In-Ga-Zn oxide (amorphous, 3:1:1 metal atomic ratio), Ga atom (neighbours O at 1.87, 1.96, 2.03 and 2.04 Å; H at 1.58 Å; nearest metal Zn at 2.93 Å; 1.58 Å from the defect) at an O vacancy holding two H (charge +2; as one H on metal and a hydroxyl; the missing O was bonded to 1 In and 2 Ga; nearest metals Ga at 1.9 Å, Ga at 2.2 Å, In at 2.8 Å, In at 3.4 Å and In at 3.5 Å)
functional: r²SCAN
remark: not checked against measurements; a learned potential made the glass; without the cell's charged background, about 0.2 eV higher per unit of positive charge; with the core hole its sign may differ
Ga 1s BE shift (initial state only) vs. mean Ga BE of the defect-free film: -0.15 eV
initial-state Ga 1s core-level binding energy shift relative to the same atom in the defect-free structure: 0.11 eV

PCH3(ads) → CH3(ads) + P(ads) on the Cu(111) surface
functional: optB88-vdW//rev-vdW-DF2
remark: not checked against measurements
ΔrE for separately adsorbed species: 0.67 eV

Ge(110):H (1 H per top Ge), etch step (*Ge)(*GeH)Ge(OH)2 + H2O(g) → (*GeH)Ge(OH)3 + *GeH (H2O breaking the Ge-Ge back bond; once the site has reacted with 1 H2O), 1.36 nm² cell
functional: transition-state theory on rev-vdW-DF2//r²SCAN+rVV10
remark: r2SCAN+rVV10 missed its lab check on barriers
log10 of the forward rate per vacant site (s⁻¹) from the gas at a reactant partial pressure of 1 Torr and 25 °C: -6.4
log10 of the forward rate per vacant site (s⁻¹) from the gas at a reactant partial pressure of 1 Torr and 250 °C: -2.4
log10 of the forward rate per vacant site (s⁻¹) from the gas at a reactant partial pressure of 1 Torr and 600 °C: -0.1
log10(k/s⁻¹) for barrier crossing from the adsorbed state at 25 °C: -2.7
log10(k/s⁻¹) for barrier crossing from the adsorbed state at 250 °C: 4.0
log10(k/s⁻¹) for barrier crossing from the adsorbed state at 600 °C: 7.6

O diffusion along the Σ11 (113)[1-10] symmetric tilt grain boundary in fcc Au
functional: r²SCAN
remark: this method missed its lab check
diffusion activation energy along [1-10], including any defect formation: 0.50 eV
diffusion activation energy along [33-2], including any defect formation: 0.62 eV
activation energy in the easiest direction minus the bulk value: -0.07 eV
minimum Qgb plus segregation energy, relative to lattice diffusion: -0.39 eV